DFT results

We ran r2SCAN+rVV10 on the reaction GaCl2* → GaCl* + Cl* (decomposition of an adsorbed fragment; the group's Cl moves to a surface N atom that is two bonds from its site, and its Ga atom bonds to a surface Ga atom that is three or more bonds from its site) at two bonded surface atoms (Ga-H and N-GaCl2) on otherwise bare GaN(101̄0) (1.32 nm² slab cell) (remark: the surface rearranged as it relaxed) and found that its ΔZPE‡ is -0.05 eV and its zero-point correction to ΔE_rxn is 0.00 eV.
When the reaction CH3(g) + H* → CH4(g) (abstraction by a radical) at a surface Ge atom on H-terminated Ge(001)-(2×1) (2.56 nm² slab cell) is calculated with r2SCAN+rVV10, the zero-point energy correction to the activation energy from the adsorbed state is 0.00 eV, the change in the transition-state energy on including ZPE, versus separated reactants is 0.04 eV, the change in zero-point energy on adsorption, before reaction is 0.04 eV and the ZPE contribution to the overall reaction energy, with reactants and products both at infinite separation is 0.20 eV.
We ran r2SCAN+rVV10 on the reaction H2S(g) → SH* + H* (dissociative adsorption) at two atoms of one trimer (bare As and bare As) on clean GaAs(111)B-2×2 (1.66 nm² cell) and found that its zero-point energy correction to the activation energy from the adsorbed state is -0.04 eV, its change in the transition-state energy on including ZPE, versus separated reactants is -0.02 eV and its change in zero-point energy on adsorption, before reaction is 0.02 eV.
When the reaction TiCl2* → TiCl* + Cl* (further dissociation; following TiCl4 → TiCl3* + Cl* and then TiCl3* → TiCl2* + Cl*; the grafted Ti is bonded to four Co of the surface) on clean Co(0001) (0.84 nm² slab cell) is calculated with r2SCAN+rVV10, the ΔZPE‡ is -0.02 eV and the zero-point correction to ΔE_rxn is -0.01 eV.
We ran r2SCAN+rVV10 on the etch step (*N)(*O)2Si(NH2) + HF(g) → (*N)(*O)SiF(NH2) + *OH (HF breaking the Si-O back bond, with a neighbouring group of the surface as the proton's relay) on amorphous Si₂N₂O with NH₂, OH and NH surface densities of 1.7, 3.4 and 3.4 nm⁻², respectively (site: Si, initial bonds: O 1.63 Å, O 1.64 Å, N 1.71 Å, N 1.72 Å, bond broken: 1.63 Å, cell area: 1.18 nm²) (remark: one patch of a glass that a learned potential made; one site of one small amorphous model; the surface is metastable, as it has a lower form) and found that its ZPE correction to the activation energy from the adsorbed state is 0.00 eV, its transition-state ZPVE relative to that of the separated reactants is 0.11 eV and its change in zero-point energy upon adsorption, before reaction is 0.1 eV.
We ran r2SCAN+rVV10 on the reaction O-H* + SiH2Cl2 → O-SiH2Cl* + HCl (first ligand exchange) on non-crystalline InGaZnO₄ bearing 6.9 surface OH groups per nm² (periodic cell with a 1.16 nm² cross section) (remark: one patch of a glass that a learned potential made) and found that its zero-point energy correction to the activation barrier from the adsorbed state is -0.02 eV, its vibrational zero-point contribution to the saddle-point energy relative to the reactants at infinite separation is 0.04 eV, its ZPE contribution to the adsorption energy of the intact reactant is 0.05 eV and its ΔE_ZPE of reaction, separated products minus separated reactants is -0.09 eV.
When the reaction SiH2Cl2(g) + H* → SiH2Cl* + HCl(g) (exchange with a surface group; the molecule's Cl atom bonds to the surface group's H atom, and the rest of the molecule stays on the surface) at a surface In atom on H-covered InN(0001) surface (0.75 ML H coverage, 1.30 nm² surface cell) is calculated with r2SCAN+rVV10 (remark: other bonds change too), the zero-point correction to the activation barrier from an intermediate is -0.10 eV, the change in the transition-state energy on including ZPE, versus separated reactants is -0.06 eV and the ZPE contribution to the overall reaction energy, with reactants and products both at infinite separation is -0.03 eV.
We ran r2SCAN+rVV10 on the reaction Si-H* + In(acac)3 → Si-In(acac)2* + Hacac (ligand exchange on a hydrogen-ended surface) on H/Si(100)-(2×1) with one H at each end of every dimer (periodic cell with a 1.18 nm² cross section) (remark: crowded by its periodic images) and found that its zero-point energy correction to the activation barrier from the adsorbed state is -0.09 eV and its vibrational zero-point contribution to the saddle-point energy relative to the reactants at infinite separation is -0.09 eV.